Calculations on a Ga atom (in C2H6Ga; bonded to 2 C, and to 2 O of the surface) of reacted GaMe3 (split into C2H6Ga (on O) and CH3 (on Ga)) on amorphous InGaZnO4 with 6.9 OH per nm² (coverage 0.86 per nm²) with PBEsol ΔSCF on r2SCAN+rVV10 geometries (remark: not checked against measurements; one small patch, and a learned potential made the glass; the surface is metastable, as it has a lower form; other products may be lower) yield a chemical shift of the Ga 2p3/2 binding energy referenced to Ga bonded to 3 C in trimethylgallium (TMG) vapor of -1.44 eV.